Calculated properties

At the hybrid DFT (HSE06) level, B on Ga's site next to Ga on As's site in zinc-blende GaAs (space group F-43m) (charge -1, spin 1/2, about Cs symmetry, nucleus: As with 4 Ga at 2.45 to 2.46 Å, 4.1 Å from the atom with the most spin, mean of 2 alike) (remark: the isotropic part lacks core polarization; in a test radical the isotropic part was over 25% off the all-electron value) shows a smallest-magnitude principal value of the ⁷⁵As hyperfine tensor of 5.36 MHz, an arsenic-75 hyperfine tensor eigenvalue with the middle absolute value of 7.09 MHz and a largest-magnitude principal value of the ⁷⁵As hyperfine tensor of 27.0 MHz.